Q: What does r2SCAN meta-GGA give for a niobium atom occupying a gallium lattice site in luzonite Ga0.75Al0.25As (alloy with ordered site occupancies)?
A: The distance from the Nb atom to its nearest neighbour, As (charge +2) is 2.50 Å, the displacement of the Nb atom from the lattice site (charge +2) is 0.03 Å, the distance from the Nb atom to its nearest neighbour, As (charge +1) is 2.53 Å, the displacement of the Nb atom from the lattice site (charge +1) is 0.02 Å, the distance from the Nb atom to its nearest neighbour, As (charge 0) is 2.56 Å and the displacement of the Nb atom from the lattice site (charge 0) is 0.01 Å.